Calculated properties

Y2NiGe (P21/m) by r²SCAN => magnetization M 0.00 μ_B/atom
(10-1) Sc3CO2 surface (C2/c, no. 15) by r²SCAN => γ_surf 1.35 J/m²
IrTaTi4 (C2/m, no. 12) by Meep, on r²SCAN => wire-grid extinction ratio (ER) at λ = 365 nm 34.5 dB, wire-grid transmittance T at λ = 365 nm 65 %
ZrCu2Sr2S5 (C2/m, no. 12) by Boltzmann equation in r²SCAN => Wigner coherence term as a fraction of the total lattice thermal conductivity at 300 K (r2SCAN, Boltzmann transport) 11.67 %, lattice thermal conductivity anisotropy ratio κ_max/κ_min at 300 K (BTE, r2SCAN) 2.49, κ_lat along the lowest-conductivity axis (T = 300 K, BTE, r²SCAN) 1.22 W m⁻¹ K⁻¹, r2SCAN Boltzmann-equation mean phonon linewidth relative to frequency at 300 K 4.09 %, lattice thermal conductivity (κxx + κyy + κzz)/3 at 300 K (r2SCAN, BTE) 1.88 W m⁻¹ K⁻¹
LiN (Immm, no. 71) by r²SCAN => volume 8.9 Å^3/atom
Hf3Co8Cu (R3m), (02-21) surface by r²SCAN => γ_surf 2.49 J/m²
InHg2CuSe4 (I-42m, no. 121), temperature: 300, mass of: Hg, mass: 89.0 by Boltzmann equation in r²SCAN, with Hg's mass set to 89 => r²SCAN BTE mode-averaged phonon linewidth normalized by frequency at 300 K with mass substitution on one element 6.58 %, wave-like tunneling fraction of the lattice thermal conductivity at 300 K from the Boltzmann transport equation in r2SCAN with the mass of one element altered 9.17 %, four-phonon scattering fraction for heat-carrying modes at 300 K from the Boltzmann transport equation with r2SCAN and an altered atomic mass for one element 34.7 %, Λ50 at 300 K (phonon BTE, r2SCAN, mass of one element changed) 41.0 nm
Zn2CaP2 (P-3m1, no. 164) by G₀W₀@r²SCAN (with r²SCAN's spin-orbit coupling added) => smallest direct bandgap in single-shot GW (G₀W₀) with spin–orbit effects 2.06 eV, computed minimum direct gap minus fundamental gap from G0W0 with spin-orbit coupling 0.31 eV
Ca2K2Ge2O7 (P-31m, no. 162) by r²SCAN with the gap of HSE06, with independent particles => highest principal refractive index n_max (λ → ∞) 1.72, E0 (Wemple-DiDomenico model) 11.2 eV
SbS2 (C2/m) by HSE => computed min. direct gap 2.09 eV
AlZnSbTe (R3m, no. 160) by r²SCAN => computed Kane energy at the minimum direct band gap 2.68 eV
ZnCu2SiTe4 (I-4, no. 82), temperature: 300 by r²SCAN => c-axis lattice thermal conductivity at 300 K from the Boltzmann transport equation with r2SCAN 7.82 W m⁻¹ K⁻¹
V3K3O8 (P-3m1, no. 164) by r²SCAN+U => max. atomic moment 1.48 μB, volume magnetization μ0M 0.00 T, lowest energy among non-FM spin configurations, referenced to FM -4 meV per magnetic atom
CaSe (F-43m, no. 216) by DD-r²SCANH with spin-orbit coupling => computed bandgap energy 5.09 eV [observed: CaSe (NaCl type, Fm-3m): band gap 3.85 eV (single crystal, 2 K, indirect, X conduction band to Gamma valence band)]
(311) TiCa6O8 surface (Fm-3m, no. 225) by r²SCAN => γ_surf 1.38 J/m²
Mn7CdO12 (Im-3, no. 204) by r²SCAN => formation energy per atom -1.98 eV per atom